First-principles data

LaNiSn2 [Cmcm] was studied in r2SCAN, where its Ni quadrupolar coupling constant CQ (absolute value) equals 4.17 MHz and its highest pure quadrupole resonance frequency of nickel equals 2.08 MHz.
Y3PdIn2Al3 [P-62m, #189] was studied in r2SCAN, where its Al quadrupolar coupling constant CQ (absolute value) equals 5.09 MHz and its highest pure quadrupole resonance frequency of aluminum equals 1.49 MHz.